[rev-vdW-DF2 on r2SCAN+rVV10 geometries] a-GeS2, reaction S-S + H2O → S-OH + H-S of one molecule with one S-S bond, at the bond with the lowest-energy activated complex found (remark: barely checked against measurements; a learned potential made the glass; probably about 0.2 eV too low, to judge by coupled cluster on molecules): activation energy relative to the molecule's lowest-energy state next to the bond = 1.99 eV
[HSE06-D3(BJ)//r2SCAN+rVV10] β-Si3N4(0001) surface with 6.0 NH2/nm² and 6.0 NH/nm², reaction N-TaCl4* + N2H4 → N-TaCl3(NHNH2)* + HCl (co-reactant's ligand exchange; following N-H* + TaCl5 → N-TaCl4* + HCl; the grafted Ta is bonded to one N of the surface; one surface proton has also moved), 1.50 nm² surface cell (remark: r2SCAN+rVV10 missed its lab check on barriers; a higher saddle may lie on the way; other bonds change too): barrier height ΔE‡ referenced to the adsorbed reactant state = 1.27 eV, E_TS relative to the separated reactants = 0.36 eV, reverse reaction barrier, measured from an intermediate = 0.46 eV